First-principles data

Task: estimate the r²SCAN result for B2 IrAl (space group Pm-3m).
Answer: phonon energy below which half of the resistivity at 77 K lies 14 meV

Task: estimate the r²SCAN result for the holmium telluride HoTe₃ (space group Cmcm, orthorhombic).
Answer: phonon energy below which half of the resistivity at 77 K lies 9.5 meV

Q: What does r²SCAN give for the aluminum silicide Al₈Si (space group I4/mmm, tetragonal)?
A: The phonon energy below which half of the resistivity at 77 K lies is 19 meV.

Q: What does r²SCAN give for Nb15Ru (space group Pm-3m)?
A: The phonon energy below which half of the resistivity at 77 K lies is 16 meV.

Task: estimate the r²SCAN result for intermetallic HfRh₃Zn₂ (space group P3̄m1, trigonal).
Answer: phonon energy below which half of the resistivity at 77 K lies 15 meV

Q: What does PBEsol+SOC give for the tungsten cobalt phosphide WCoP₂ (space group P6₃/mmc, hexagonal)?
A: The phonon energy below which half of the resistivity at 77 K lies is 14 meV.

Task: estimate the PBEsol+SOC result for alpha-Ce (space group Fm-3m).
Answer: phonon energy below which half of the resistivity at 77 K lies 9.5 meV

Task: estimate the r²SCAN result for intermetallic VWMo (space group I4mm, tetragonal).
Answer: phonon energy below which half of the resistivity at 77 K lies 19 meV